Simulation summary

ωB97M-V/SMD//B3LYP-D4 with 12 explicit outer waters gives the aqueous equilibrium [Ga(H2O)6]³⁺ + CO3²⁻ ⇌ [Ga(HCO3)(OH)(H2O)4]⁺ + H2O (ligand, in any protonation state: carbonate) (remark: this method missed its lab check; the method's mean absolute error on like measurements is 1.8 log units) a decadic logarithm of the complexation constant at 25 °C of 10.4 and a ΔrG° at 25 °C of -59.5 kJ mol⁻¹.
LC-ωPBE-D3(BJ)/SMD//B3LYP-D4 with no outer waters gives the complexation equilibrium [FeCl(H2O)5]²⁺ + Cl⁻ ⇌ [FeCl2(H2O)4]⁺ + H2O in water (remark: the same calculation in ωB97M-V/SMD missed its lab check; the method's mean absolute error on like measurements is 8.8 log units) a decadic logarithm of the complexation constant at 25 °C of 12.1.
PBE0-D3(BJ)/SMD//B3LYP-D4 with no outer waters predicts that the ligand substitution [Al(H2O)6]³⁺ + CO3²⁻ → [Al(HCO3)(OH)(H2O)4]⁺ + H2O in water (ligand, in any protonation state: carbonate) (remark: the same calculation in ωB97M-V/SMD missed its lab check; the method's mean absolute error on like measurements is 8.8 log units) has a decadic logarithm of the complexation constant at 25 °C of 29.9.
PBE0-D3(BJ)/SMD//B3LYP-D4 with no outer waters gives the aqueous equilibrium [Zn(H2O)6]²⁺ + C10H12N2O8⁴⁻ ⇌ [Zn(C10H12N2O8)]²⁻ + 6 H2O (ligand, in any protonation state: ethylenediaminetetraacetate) (remark: the same calculation in ωB97M-V/SMD missed its lab check; the method's mean absolute error on like measurements is 8.8 log units) a decadic logarithm of the complexation constant at 25 °C of 45.8.
ωB97M-V/C-PCM//B3LYP-D4 with no outer waters gives the aqueous equilibrium [Hf(H2O)8]⁴⁺ + F⁻ ⇌ [HfF(H2O)7]³⁺ + H2O (remark: the same calculation in ωB97M-V/SMD missed its lab check) a decadic logarithm of the complexation constant at 25 °C of 35.3.
ωB97M-V/SMD//B3LYP-D4 with 12 explicit outer waters predicts that the binding of the C3H6NO3⁻ anion to [Ni(H2O)6]²⁺ yielding [Ni(C3H6NO3)(H2O)4]⁺ + 2 H2O in water (ligand, in any protonation state: L-serinate) (remark: this method missed its lab check; the method's mean absolute error on like measurements is 1.8 log units) has a decadic logarithm of the complexation constant at 25 °C of 10.5 and a ΔrG° at 25 °C of -59.7 kJ mol⁻¹.
ωB97M-V/SMD//B3LYP-D4 with no outer waters predicts that the complexation equilibrium [Co(H2O)6]²⁺ + C6H4N3⁻ ⇌ [Co(C6H4N3)(H2O)5]⁺ + H2O in water (ligand, in any protonation state: benzotriazole) (remark: this method missed its lab check; the method's mean absolute error on like measurements is 8.1 log units) has a decadic logarithm of the complexation constant at 25 °C of 7.0 and a ΔrG° at 25 °C of -40.1 kJ mol⁻¹.
ωB97M-V/SMD//B3LYP-D4 with 12 explicit outer waters plus a DLPNO-CCSD(T) correction found without them gives [Au(NH3)2(H2O)2]³⁺(aq) + NH3(aq) ⇌ [Au(NH3)3(H2O)]³⁺(aq) + H2O (remark: the same calculation in ωB97M-V/SMD missed its lab check; the method's mean absolute error on like measurements is 2.3 log units; a structure keeps a stray imaginary mode) a decadic logarithm of the complexation constant at 25 °C of 14.0.
ωB97M-V/SMD//B3LYP-D4 with no outer waters gives the aqueous equilibrium [Ca(H2O)9]²⁺ + C2H4O7P2⁴⁻ ⇌ [Ca(C2H4O7P2)(H2O)4]²⁻ + 5 H2O (ligand, in any protonation state: 1-hydroxyethane-1,1-diphosphonate) (remark: this method missed its lab check; the method's mean absolute error on like measurements is 8.1 log units) a decadic logarithm of the complexation constant at 25 °C of 24.9 and a ΔrG° at 25 °C of -142.3 kJ mol⁻¹.
r2SCAN-D4/SMD//B3LYP-D4 with no outer waters gives the aqueous equilibrium [Al(C2H3O2)(H2O)5]²⁺ + C2H3O2⁻ ⇌ [Al(C2H3O2)2(H2O)4]⁺ + H2O (ligand, in any protonation state: acetate) (remark: the same calculation in ωB97M-V/SMD missed its lab check; the method's mean absolute error on like measurements is 8.8 log units) a decadic logarithm of the complexation constant at 25 °C of 11.1.
PBE0-D3(BJ)/SMD//B3LYP-D4 with 12 explicit outer waters predicts that the aqueous-phase complexation of [InF4(H2O)2]⁻ with F⁻ yielding [InF5(H2O)]²⁻ and H2O (remark: the same calculation in ωB97M-V/SMD missed its lab check; the method's mean absolute error on like measurements is 2.2 log units) has a decadic logarithm of the complexation constant at 25 °C of -0.8.
LC-ωPBE-D3(BJ)/SMD//B3LYP-D4 with no outer waters gives the aqueous equilibrium [Cr(H2O)6]³⁺ + H3SiO4⁻ ⇌ [Cr(H3SiO4)(H2O)5]²⁺ + H2O (ligand, in any protonation state: silicate) (remark: the same calculation in ωB97M-V/SMD missed its lab check; the method's mean absolute error on like measurements is 8.8 log units) a decadic logarithm of the complexation constant at 25 °C of 20.8.
PBE0-D3(BJ)/SMD//B3LYP-D4 with 12 explicit outer waters gives the aqueous equilibrium [Ni(H2O)6]²⁺ + C4H4O4²⁻ ⇌ [Ni(C4H4O4)(H2O)5] + H2O (ligand, in any protonation state: succinate) (remark: the same calculation in ωB97M-V/SMD missed its lab check; the method's mean absolute error on like measurements is 2.2 log units) a decadic logarithm of the complexation constant at 25 °C of 7.6.
ωB97M-V/C-PCM//B3LYP-D4 with no outer waters gives [Bi(H2O)8]³⁺(aq) + C2H3N3(aq) ⇌ [Bi(C2H3N3)(H2O)7]³⁺(aq) + H2O (ligand, in any protonation state: 1,2,4-triazole) (remark: the same calculation in ωB97M-V/SMD missed its lab check) a decadic logarithm of the complexation constant at 25 °C of 2.6.
DLPNO-CCSD(T)/CBS//B3LYP-D4 plus ωB97M-V/SMD solvation with no outer waters predicts that the aqueous equilibrium [Cu(CN)(H2O)3] + CN⁻ ⇌ [Cu(CN)2(H2O)2]⁻ + H2O (ligand, in any protonation state: cyanide) (remark: the same calculation in ωB97M-V/SMD missed its lab check; the method's mean absolute error on like measurements is 9.5 log units) has a decadic logarithm of the complexation constant at 25 °C of 14.9.
PBE0-D3(BJ)/SMD//B3LYP-D4 with 12 explicit outer waters gives [Fe(H2O)6]³⁺ + NO2⁻ ⇌ [Fe(NO2)(H2O)5]²⁺ + H2O in water (ligand, in any protonation state: nitrite) (remark: the same calculation in ωB97M-V/SMD missed its lab check; the method's mean absolute error on like measurements is 2.2 log units) a decadic logarithm of the complexation constant at 25 °C of -0.3.